First-principles data

With RPBE//rev-vdW-DF2, we obtain for the reaction CH3OH* → CH2OH* + H* on Rh(111) precovered with 11.9 F per nm² (1.01 nm² cell) (remark: includes a transfer of charge that depends on the cell, and is probably overstated; the barrier may be too high, as the path starts above the reactants' lowest state; only an estimate, as no saddle converged) a reverse activation barrier from the separately adsorbed products of 1.73 eV.
Calculations on the reaction N(CH3)2* → CH3NCH2* + H* on Si-terminated NbSi2(10-12) precovered with 5.9 N per nm² (1.53 nm² cell) with optB88-vdW//rev-vdW-DF2 (remark: the same calculation in rev-vdW-DF2 missed its lab check on clean surfaces' barriers; the surface itself rearranges; the layer rearranges into a lower form than its reference; the layer has a lower arrangement that the search missed; the barrier may be too low, as DFT didn't follow the whole path) yield a reverse activation barrier from the separately adsorbed products of 1.20 eV.
Calculations on the decomposition of SiHCl₃* to SiHCl₂* + Cl* over Ni/Si-terminated NiSi(111) in the presence of coadsorbed CH₂CHCH₂ (1.7 nm⁻²) (1.16 nm² cell) with RPBE//rev-vdW-DF2 (remark: the saddle is mainly another motion than the bond's breaking) yield a reverse activation barrier from the separately adsorbed products of 1.90 eV and a transition-state destabilization relative to the clean surface, both energies referenced to the gas (positive = less stable) of -0.22 eV.
With r2SCAN+rVV10//rev-vdW-DF2, we obtain for the surface reaction NH₃(ads) + Br(ads) → NH₂(ads) + HBr(ads) on Mo(321) bearing 6.3 preadsorbed Br per nm² (1.11 nm² cell) (remark: the same calculation in rev-vdW-DF2 missed its lab check on clean surfaces' barriers) a reverse activation barrier from the separately adsorbed products of 0.42 eV.
With RPBE//rev-vdW-DF2, we obtain for the reaction SiH2I2* → SiHI2* + H* on Si-terminated IrSi(011) (axes b < a < c) precovered with 19.1 Ir per nm² (1.57 nm² cell) (remark: the surface itself rearranges; an adsorbed state may be short-lived; the saddle has no imaginary mode on a rigid slab) a reverse activation barrier from the separately adsorbed products of 2.03 eV.
With r2SCAN+rVV10//rev-vdW-DF2, we obtain for SiHI₂* dissociation into SiI₂* and H* on Si-terminated Mo₃Si(110) with 14.8 preadsorbed N atoms per nm² (1.35 nm² cell) (remark: the same calculation in rev-vdW-DF2 missed its lab check on clean surfaces' barriers; the surface itself rearranges; the layer rearranges into a lower form than its reference; the layer has a lower arrangement that the search missed; counts from the reactant's rearranged layer; the top may be too high, as its layer is in a higher form than the reactant's; may include a further rebuilding of the surface; the products may have a lower form, or attract; the top lies below the separated reactants or products) a reverse activation barrier from the separately adsorbed products of -0.04 eV.
Calculations on the reaction CHC* → C2* + H* on Al/Rh-terminated RhAl(110) precovered with 15.8 Al per nm² (1.01 nm² cell) with r2SCAN+rVV10//rev-vdW-DF2 (remark: the same calculation in rev-vdW-DF2 missed its lab check on clean surfaces' barriers; the surface itself rearranges) yield a reverse activation barrier from the separately adsorbed products of 0.59 eV and a transition-state destabilization relative to the clean surface, both energies referenced to the gas (positive = less stable) of 0.81 eV.
Calculations on the reaction SiH2I2* → SiHI2* + H* on Co/Si-terminated CoSi(100) precovered with 1.3 iPr-amd per nm² (1.56 nm² cell, iPr-amd: N,N'-diisopropylacetamidinate) with optB88-vdW//rev-vdW-DF2 (remark: the same calculation in rev-vdW-DF2 missed its lab check on clean surfaces' barriers; a bond is so stretched that an adsorbate may be little more than its pieces) yield a reverse activation barrier from the separately adsorbed products of 0.70 eV.
Calculations on CH₃CH₂I(ads) → C₂H₅(ads) + I(ads) on Ir(111) at a Cl precoverage of 7.8 nm⁻² (1.03 nm² cell) with optB88-vdW//rev-vdW-DF2 (remark: the same calculation in rev-vdW-DF2 missed its lab check on clean surfaces' barriers; the layer rearranges into a higher form than its reference, and a lower one may exist; the barrier may be too high, as the path starts above the reactants' lowest state; the search may have missed a lower arrangement of the layer; a lower path, on which other bonds change too, may exist) yield a reverse activation barrier from the separately adsorbed products of 1.87 eV.
Calculations on the reaction NH3* → NH2* + H* on Ru(0001) precovered with 3.1 Me-amd per nm² (1.59 nm² cell, Me-amd: N,N'-dimethylacetamidinate) with RPBE//rev-vdW-DF2 yield a reverse activation barrier from the separately adsorbed products of 1.61 eV and an ETS relative to the gas-phase reactant of 1.51 eV.